DFT results

* Pb$_{3}$O$_{4}$ (Pbam): r2SCAN meta-GGA bulk over shear modulus 1.81, longitudinal sound speed 2.82 km/s, transverse sound speed 1.59 km/s, mean sound speed 1.77 km/s, Debye temperature 205 K, minimum lattice thermal conductivity 0.50 W/(m K)
* Sr(OH)$_{2}$·H$_{2}$O (Pmc2$_{1}$): r²SCAN+rVV10 bulk over shear modulus 2.31, longitudinal sound speed 5.16 km/s, transverse sound speed 2.70 km/s, mean sound speed 3.03 km/s, Debye temperature 430 K, minimum lattice thermal conductivity 1.3 W/(m K)
* KSi2N3 (Cmc21): r2SCAN meta-GGA bulk over shear modulus 1.49, longitudinal sound speed 10.6 km/s, transverse sound speed 6.27 km/s, mean sound speed 6.95 km/s, Debye temperature 925 K, minimum lattice thermal conductivity 2.6 W/(m K)
* Ti2Rh3Cu (P-3m1): r2SCAN meta-GGA (remark: metallic, and in good metals electrons carry most of the heat) bulk over shear modulus 3.08, longitudinal sound speed 5.74 km/s, transverse sound speed 2.73 km/s, mean sound speed 3.07 km/s, Debye temperature 380 K, minimum lattice thermal conductivity 1.1 W/(m K)
* Sr$_{7}$GeN$_{6}$ (Pbcn): r2SCAN meta-GGA bulk over shear modulus 1.60, longitudinal sound speed 5.03 km/s, transverse sound speed 2.94 km/s, mean sound speed 3.26 km/s, Debye temperature 365 K, minimum lattice thermal conductivity 0.86 W/(m K)
* NiPt$_{2}$Si$_{4}$ (R$\bar{3}$m): r2SCAN meta-GGA (remark: metallic, and in good metals electrons carry most of the heat) bulk over shear modulus 3.65, longitudinal sound speed 5.18 km/s, transverse sound speed 2.32 km/s, mean sound speed 2.62 km/s, Debye temperature 317 K, minimum lattice thermal conductivity 0.90 W/(m K)
* BaCaGe (P4/nmm): r2SCAN meta-GGA bulk over shear modulus 1.83, longitudinal sound speed 3.66 km/s, transverse sound speed 2.06 km/s, mean sound speed 2.29 km/s, Debye temperature 210 K, minimum lattice thermal conductivity 0.41 W/(m K)
* WCrRh$_{6}$ (P$\bar{6}$m2): r2SCAN meta-GGA (remark: metallic, and in good metals electrons carry most of the heat) bulk over shear modulus 2.09, longitudinal sound speed 5.90 km/s, transverse sound speed 3.19 km/s, mean sound speed 3.56 km/s, Debye temperature 442 K, minimum lattice thermal conductivity 1.2 W/(m K)